amorphous InGaZnO4 generated with a cooling rate of 270 K/ps, In atom (bonded to 5 O; 3.97 Å from the defect) at an O vacancy holding two H (charge 0; as two H on metals; the missing O was bonded to 2 In and 2 Zn; nearest metals Zn at 1.8 Å, Zn at 2.0 Å, In at 2.2 Å, Ga at 3.4 Å and Ga at 3.5 Å) by DFT-r2SCAN (remark: such values missed their lab check, which had only other elements; a learned potential made the glass; includes a lasting rearrangement of the glass) => ¹¹⁵In nuclear quadrupole coupling constant (C_Q) 278 MHz, η (EFG) 0.69